Compound & Symmetry & System & Functional & Remark & Isotropic hyperfine parameter a for ²⁷Al [MHz] & ²⁷Al dipolar hyperfine coupling b (A_∥ = a_iso + 2b) [MHz] \\
\hline
α-Al2O3 & R-3c & C on O's site next to Ge on Al's site, charge +1, spin 1, about C1 symmetry, nucleus: Al with 5 O at 1.84 to 1.97 Å and 1 C at 1.98 Å, 1.98 Å from the atom with the most spin & DD-PBE0 on HSE06 geometries & the isotropic part lacks core polarization & 18.5 & 5.26 \\
aluminium nitride & - & Be-vacancy pair (BeAl–VAl), charge -1, spin 3/2, about Cs symmetry, nucleus: Al with 4 N at 1.85 to 1.90 Å, 3.79 Å from the atom with the most spin, mean of 2 alike & r2SCAN on HSE06 geometries & a state with opposed spins is lower; the ground state is unsure; the isotropic part lacks core polarization & -7.21 & 0.39 \\